Q: What does r2SCAN give for Ge migration by the interstitial mechanism in ZrC (Fm-3m)?
A: The QTAIM (Bader) net atomic charge of Ge at the saddle point is 0.43 e, the Ge magnetic moment at the saddle point is 0 Bohr magnetons, the relaxation volume at the saddle point is 22.2 Å3, the nearest germanium-carbon distance at the transition state is 1.85 Å and the nearest germanium-zirconium distance at the transition state is 2.28 Å.

Q: What does r2SCAN give for Ge at the Ti position (Ge_Ti) in hexagonal TiB₂ (#191)?
A: The net Bader charge of germanium is 0.86 e, the local magnetic moment on Ge is 0 Bohr magnetons, the trace of the relaxation volume tensor is 2.6 Å3, the shortest Ge-B interatomic distance is 2.42 Å and the shortest Ge-Ti interatomic distance is 3.01 Å.

Task: estimate the r2SCAN result for an additional germanium atom in the amorphous TiB₂ matrix (largest interstitial voids as initial sites, relaxed, arithmetic mean over sites) (remark: a learned potential made the glass).
Answer: atoms-in-molecules (AIM) charge on Ge at the saddle of the easiest diffusion jump -0.26 e, Ge Bader volume in the transition state for the lowest-barrier migration hop 16.7 Å3, on-site magnetic moment of germanium at the saddle point of the lowest-activation-energy hop 0 Bohr magnetons and d_NN(Ge) at the saddle point of the lowest-barrier hop 2.09 Å